Simulation summary

optB88-vdW//rev-vdW-DF2 gives the reaction N2H4* → 2 NH2* on Ru(0001) precovered with 0.6 cymene per nm² (1.59 nm² cell, cymene: p-cymene) (remark: the same calculation in rev-vdW-DF2 missed its lab check on clean surfaces' barriers; the clean surface's cell may differ in width) an E_TS(covered) − E_TS(clean), both relative to the gas phase of 0.24 eV. RPBE//rev-vdW-DF2 gives the reaction MoO2(acac)2* → MoO(acac)2* + O* on Mo(110) precovered with 9.1 H per nm² (1.75 nm² cell, acac: acetylacetonate) (remark: the barrier may be too high, as the path starts above the reactants' lowest state; only an estimate, as no saddle converged; it binds differently on the clean surface) an E_TS(covered) − E_TS(clean), both relative to the gas phase of 0.87 eV. RPBE//rev-vdW-DF2 gives the reaction Rh(acac)(cod)* → Rh(cod)* + acac* on Rh(111) precovered with 0.6 acac per nm² (1.57 nm² cell, acac: acetylacetonate, cod: 1,5-cyclooctadiene) (remark: DFT didn't follow the whole path; the clean surface's value is doubtful) an E_TS(covered) − E_TS(clean), both relative to the gas phase of 0.30 eV.